Compound  Case  Theory  Remark  I_IR per cell (in-plane, x + y) [km/mol]
α-cristobalite SiO2(101) with 4.9 single silanols per nm²  band of the Si-O stretch of OH bonded to Si (mixed with the bend of OH bonded to Si; motion of the slab's own bonds; 7 modes per cell) at the reacting site after the step O-MoOCl3* + NH3 → O-MoOCl2(NH2)* + HCl (earlier: MoOCl4 binds at O-H and loses Cl as HCl), 1.6 nm² cell  DFT-PBEsol  not checked against measurements; the product may have lower forms; rough, from few k-points  1400